Calculated properties

At the LAK on r2SCAN geometries level, an O atom (bonded to 1 Ga and 3 Zn at 1.86 to 2.11 Å) in amorphous GaZnO_x (Ga/Zn = 1/1) (quenched, defect-free, sample ID 6) (remark: such values missed their lab check; a learned potential made the glass) shows a C_Q (e²qQ/h) of ¹⁷O of -2.69 MHz.
According to r2SCAN+rVV10, polar orthorhombic (Pca21) HfO2 with Al on 6.25% of the cation sites, Gd on 6.25% of the cation sites and compensating vacancies on 3.12% of the O sites (stress-free, one quasi-random Hf28Al2Gd2O62 cell) (remark: the polar phase is strongly distorted) has a V/N_cation of 33.22 Å³ and an average anion off-centring along the polar direction, relative to the fluorite sites of 0.149 Å.
According to HSE06, N on Si's site with added H near the interface of SiO2 on Si0.75Ge0.25(001) strained to Si (depth in Si₀.₇₅Ge₀.₂₅ = 3.8 Å, relative to interface 1) (remark: one site in one model; shallow levels aren't counted; the passivant doesn't stay bonded at the defect) has an equilibrium defect charge state across the full band gap of Si₀.₇₅Ge₀.₂₅ of 0.00 e.
At the PBEsol level, magnesium at the coincidence-lattice interface between Ru(0001) and the Ta-terminated (0001) face of WC-type TaN (solute coverage 1 atom per 1.01 nm², 16:13 coincidence cell, 13.9° rotation, TaN strained 2.2% and 2.2%) (remark: not checked against measurements; an idealized interface, with no sites tried inside the TaN) shows a solute binding energy at the most stable site relative to a substitutional site in bulk Ru, negative if bound of -0.36 eV.
According to r2SCAN ΔSCF on r2SCAN+rVV10 geometries, a B atom (bonded to 3 Cl, and to N of the surface) of intact adsorbed BCl3 on bare (101̄0) β-Si₃N₄ (adsorbate coverage of 0.76 per nm²) (remark: not checked against measurements; at best metastable, as a reacted form is lower; a bond of the surface opens; less sure, as electrons probably drifted into a level that the hole pulls down) has a ΔBE(B 1s) vs. gas-phase BCl₃ (reference B bonded to 3 Cl) of 0.22 eV and a B 1s final-state shift (screening part only) vs. B bonded to 3 Cl in BCl₃(g) of -1.51 eV.
At the r2SCAN level, near-interfacial V_O defect containing 2 added F atoms, a-HfO₂ on a-SiO₂ (2.7 Å from interface 1 on the amorphous HfO₂ side) (remark: one site in one model; includes a wider rearrangement of the stack; a lower structure may be missing; not checked against measurements) shows a binding energy (positive if bound) relative to 2 separate atoms of interstitial F 4.7 Å into the amorphous HfO₂, Fermi level at the VBM of amorphous HfO₂ of 2.52 eV and a binding energy (positive if bound) relative to 2 separate atoms of interstitial F 4.7 Å into the amorphous HfO₂, Fermi level at mid-gap of amorphous HfO₂ of 1.96 eV.
At the LDA + Kubo-Greenwood on PBEsol geometries level, Hf randomly substituted for Ta in Ta (elemental tantalum) (space group Im3̄m, No. 229) (N_defects/N_sites = 12.0/100, static ions, directional average) shows a residual electrical resistivity of 10.4 μΩ·cm and a residual electrical resistivity normalized by defect concentration of 0.87 μΩ cm per % of sites.
According to HSE06, the (N_O–N_O) defect complex in hexagonal lanthanum sesquioxide (space group P3̄m1, No. 164) (charge +2, spin 1, on the O site with 6 La at a mean 2.73 Å and the O site with 4 La at a mean 2.39 Å, about Cs symmetry, nucleus: La with 6 O at 2.31 to 2.75 Å and 1 N at 2.70 Å, 2.7 Å from the atom with the most spin) (remark: the isotropic part lacks core polarization) has a smallest-magnitude principal value of the HFC tensor A(¹³⁹La) of 24.3 MHz, a lanthanum-139 principal hyperfine constant A2 (second largest in magnitude) of 24.5 MHz and a lanthanum-139 principal hyperfine constant Azz (largest in magnitude) of 45.7 MHz.
At the level of a mean-field microkinetic model on rev-vdW-DF2 (worse than guessing on published processes), thermal ALD of CoAl on Al/Co-terminated CoAl(110) from Co(iPr-dad)2, then AlH(CH3)2 (doses: 10 Pa for 2 s then 100 Pa for 10 s, with 5 s purges, iPr-dad: 1,4-diisopropyl-1,4-diazabutadiene) (remark: this model missed its lab check; the model has no sink for the precursor's carbon, so any that stays limits growth; no growth of CoAl, with solid C favoured; that may be false, as this functional puts deposition too far uphill) shows a net Al growth per cycle at 400 °C of 0.00 atoms/nm².
At the ωB97M-V//ωB97X-D3(BJ) level, the gas-phase dissociative ionization e⁻ + Ti(NMe2)3(SMe) → Ti(NMe2)3 + SMe⁺ (rearranged) + 2 e⁻ (remark: not checked against measurements) shows a minimum energy thermochemically required for the reaction at 0 K of 11.09 eV.
According to r2SCAN+rVV10, SiH2Cl2 adsorbed on bare zinc-blende ZnS(110) (coverage 0.82 per nm², intact) has an adsorbate net charge from Bader analysis of 0.03 e and a vacuum level shift upon adsorption of -0.71 eV.
At the r2SCAN+rVV10 level, the reaction C-C + HBr → C-Br + H-C of one molecule with one C-C bond in a-C:H with a hydrogen content of 36 at.% (simulation cell C₉₆H₅₄) (at one 1.58 Å bond picked for a low transition state, with the attacked C bonded to 1 H and 2 C, and the leaving C to 4 C at angles of 91°, 113° and 133° to the bond) (remark: the glass is a bond-switching model) shows a zero-point shift in the energy of the molecular precursor state at the bond (free gas and empty glass as reference) of 0.04 eV.
According to HSE06, a complex of hydrogen with silicon-site selenium close to where SiO₂ meets (001)-oriented Si (3.7 Å from interface 1 on the Si side) (remark: one site in one model; this method missed its lab check) has an A_iso(29Si) of the atom with the highest spin population, q = 0 of -157.7 MHz.
According to harmonic transition-state theory on optB88-vdW//rev-vdW-DF2, I transfer to the surface (TaI₅* → TaI₄* + I*) on the Si-terminated TaSi₂(101̄2) slab with a preadsorbed H layer of 13.8 atoms nm⁻² (simulation cell of 1.53 nm² in the surface plane) (remark: the same calculation in rev-vdW-DF2 missed its lab check on clean surfaces' barriers; the surface itself rearranges; the layer rearranges into a higher form than its reference, and a lower one may exist; may be too fast, as any rise to the separated fragments isn't counted) has a lg(k_fwd/s⁻¹) at 200 °C of -1.0, a lg(k_fwd/s⁻¹) at 300 °C of 1.2, a lg(k_fwd/s⁻¹) at 400 °C of 2.8 and a log10 of the unblocked reaction probability per gas-surface encounter at 300 °C (no blocking by the layer) of -4.3.
According to B3LYP-D4/C-PCM, the second transition state in the aqueous cleavage of the Si-H bond of Si-H at a corner of a ten-atom cage cut from silicon and capped with H, as on a (111) face (a cluster model of silicon) by water (helped by H3PO4) (3 further explicit waters, etchant at 1 mol/L, associative path; at this point: Si-H breaks and 2 H transfers) has a r(Si–H_leaving) of 1.725 Å and an imaginary-mode frequency νi (magnitude) of 977 cm^-1.
According to r2SCAN+rVV10, the reaction MgCp2 → Mg(C5H5)* + C5H5* (dissociative adsorption) on uncovered TiN(100) surface (1.16 nm² slab cell) (remark: a structure isn't fully relaxed; the saddle covers only a later part of the step; the saddle may be that of another motion) has a ΔZPE‡ from the initial state of the path of -0.02 eV and a ΔZPE of the transition state relative to the separated reactants of -0.05 eV.
At the rev-vdW-DF2//r2SCAN+rVV10 level, a neutral Mg atom on Ga's site in clean (111)A surface of GaAs with 2×2 reconstruction (1.66 nm² slab cell) (remark: r2SCAN+rVV10 missed its lab check; a carrier lies partly on the slab's underside) shows a segregation energy to the first atomic layer from the fifth (negative values favor segregation) of -0.17 eV and a total-energy difference E3 − E5 for segregation from the fifth to the third atomic layer of -0.15 eV.
At the HISS level, a Si vacancy near the interface of HfO2/SiO2 on Si0.75Ge0.25(001) strained to Si (1.6 Å into the Si0.75Ge0.25 from interface 4, the lower (001) face of Si0.75Ge0.25 against SiO2, at a site bonded to 4 Si) (remark: one site in one model; the defect moves or rebonds away from this site; includes a wider rearrangement of the stack; not converged with the cell's size; the same calculation in HSE06 missed its lab check) shows an effective Hubbard correlation energy U of the defect at charge +1 of 0.14 eV and an effective Hubbard correlation energy U of the defect at charge 0 of 0.67 eV.
According to rev-vdW-DF2, the reaction SiH₂I₂* → SiHI₂* + H* on Si-terminated PtSi(011) (axes b < a < c) precovered with 6.3 I per nm² (simulation cell of 1.58 nm² in the surface plane) (remark: this method missed its lab check on clean surfaces' barriers; it binds differently on the clean surface) has a transition-state energy relative to that on the clean surface, both referenced to the gas phase of 1.67 eV.
At the r2SCAN on r2SCAN+rVV10 geometries level, an N atom (bonded to O and Co, and to 2 Ru of the surface) of intact adsorbed Co(CO)3(NO) on Ru(0001) (clean surface) (adsorbate coverage of 0.99 per nm²) (remark: partly dissociated, with a bond stretched by over 18%) shows a ground-state Bader charge of N of -0.34 e, a N Bader charge (core-hole state, incl. hole charge) of -0.56 e and an extra electrons in the adsorbate's Bader volumes with the core hole relative to the ground state (overestimate of charge transfer) of 1.01.
At the r2SCAN with HSE06 band edges level, In_Si in zircon-type ZrSiO₄ (remark: the carriers may be the host's own; a charge may not be stable; the host's gap may be too narrow; the carriers probably lie mostly on the host's atoms; this method missed its lab check) shows a transition level ε(2+/3+) measured from the VBM of 0.32 eV and a transition level ε(2+/3+) measured down from the CBM of 6.13 eV.
At the HSE06 (relaxed in HSE06) + transition-state theory with r2SCAN prefactors level, an O vacancy holding one H in amorphous In-Ga-Mg oxide (In:Ga:Mg = 1:1:1) (mean over sites) (remark: a learned potential made the glass; not checked against measurements) shows a log₁₀ Γ (Γ in s⁻¹), minimum-barrier H hop between metal sites, charge +1, T = 100 °C of -9.5, a log₁₀ Γ (Γ in s⁻¹), minimum-barrier H hop between metal sites, charge +1, T = 250 °C of -2.9 and a log₁₀ Γ (Γ in s⁻¹), minimum-barrier H hop between metal sites, charge +1, T = 400 °C of 0.8.
According to TASK, missing O atom near the interface of an Al₂O₃ film on Ge(001) (depth 0.6 Å in the amorphous Al₂O₃ from interface 2, the bottom (001) face of Ge against Al₂O₃, site with 1 Al + 2 Ge neighbours) (remark: one site in one model; a metastable level in HSE06; includes a wider rearrangement of the stack; not converged with the cell's size; the same calculation in HSE06 missed its lab check) has an ε(-1/-2) − E_VBM, Ge of 0.07 eV.
At the ωB97M-V/SMD//B3LYP-D4 level, the cleavage of the Ta–O bond by HF in water for the TaO(OH)₂-OTaO(OH)₂ cluster model of Ta₂O₅ (6 additional explicit waters, etchant concentration 1 mol/L, via initial coordination of the entering group to the metal) (remark: this method missed its lab check; the change with temperature is unreliable; the metal has fewer neighbors than in many solids, so may react far more easily than its film; the metal may hold too few waters; ωB97M-V's barriers on metals are below measured ones; forms with a further bridge, which can be much lower, were left out) shows a ΔG‡(80 °C, largest rise from reactants or any earlier minimum) of 62.4 kJ mol⁻¹ and a log10 of the Eyring rate constant per bond (s⁻¹) at 80 °C and 1 M etchant of 3.6.